BaPt$_2$Zn$_3$ intermetallic in P6/mmm | r2SCAN | nearest-neighbour bond length d(Pt–Zn) 2.60 Å | nearest-neighbour bond length d(Ba–Pt) 3.38 Å
ZnTcF6 in R-3 | r2SCAN | nearest-neighbour bond length d(Tc–F) 1.94 Å | nearest-neighbour bond length d(Zn–F) 2.02 Å
NbW$_5$ intermetallic in Cmmm | r2SCAN | first-neighbor distance r(W–W) 2.73 Å | nearest-neighbour bond length d(Nb–W) 2.76 Å
C$_7$H$_7$NO$_4$ in Pna2$_1$ | r2SCAN+rVV10 | nearest-neighbour bond length d(H–O) 0.98 Å | nearest-neighbour bond length d(C–H) 1.08 Å | nearest-neighbour bond length d(O–N) 1.23 Å | nearest-neighbour bond length d(C–O) 1.36 Å | first-neighbor distance r(C–C) 1.38 Å
strontium aluminum bromide (Sr$_2$Al$_2$Br) in R$\bar{3}$m | r2SCAN+rVV10 | first-neighbor distance r(Al–Al) 2.60 Å | nearest-neighbour bond length d(Sr–Br) 3.33 Å
Mn(HSO$_4$)$_2$·H$_2$O in P2$_1$/c | r2SCAN+U+rVV10 | nearest-neighbour bond length d(H–O) 0.97 Å | nearest-neighbour bond length d(S–O) 1.45 Å | nearest-neighbour bond length d(Mn–O) 2.15 Å
CsSbBr4 in P21/c | r2SCAN+rVV10 | nearest-neighbour bond length d(Sb–Br) 2.60 Å | nearest-neighbour bond length d(Cs–Br) 3.59 Å
Sr$_4$CaAg intermetallic in P4/mmm | r2SCAN | nearest-neighbour bond length d(Sr–Ag) 3.41 Å | first-neighbor distance r(Sr–Sr) 3.74 Å | first-neighbor distance r(Ca–Ca) 4.04 Å
cesium cerium vanadium selenide (Cs$_2$Ce$_2$VSe$_6$) in C2/m | r2SCAN+rVV10 | nearest-neighbour bond length d(V–Se) 2.68 Å | nearest-neighbour bond length d(Ce–Se) 2.86 Å | nearest-neighbour bond length d(Cs–Se) 3.56 Å
indium gallium selenide (InGaSe$_3$) in Cc | r2SCAN+rVV10 | nearest-neighbour bond length d(Ga–Se) 2.34 Å | nearest-neighbour bond length d(In–Se) 2.52 Å
IrPt3Ge4 in Pm | r2SCAN | nearest-neighbour bond length d(Ir–Ge) 2.45 Å | nearest-neighbour bond length d(Pt–Ge) 2.45 Å
PdPt4Cu in P4/mmm | r2SCAN | nearest-neighbour bond length d(Pt–Cu) 2.64 Å | first-neighbor distance r(Pd–Pd) 2.76 Å | first-neighbor distance r(Pt–Pt) 2.76 Å
calcium beryllium nitride (Ca$_2$BeN$_2$) in I4/mmm | r2SCAN | nearest-neighbour bond length d(Be–N) 1.53 Å | nearest-neighbour bond length d(Ca–N) 2.43 Å
rubidium beryllium telluride (Rb$_2$BeTe$_2$) in Ibam | r2SCAN+rVV10 | nearest-neighbour bond length d(Be–Te) 2.52 Å | nearest-neighbour bond length d(Rb–Be) 3.59 Å
Cs4ThNp3Se8 in R-3m | r2SCAN+rVV10 | nearest-neighbour bond length d(Th–Se) 2.94 Å | nearest-neighbour bond length d(Np–Se) 2.96 Å | nearest-neighbour bond length d(Cs–Se) 3.57 Å
Mg$_2$Ir$_2$Al$_3$ intermetallic in C2/m | r2SCAN | nearest-neighbour bond length d(Ir–Al) 2.47 Å | nearest-neighbour bond length d(Mg–Ir) 2.74 Å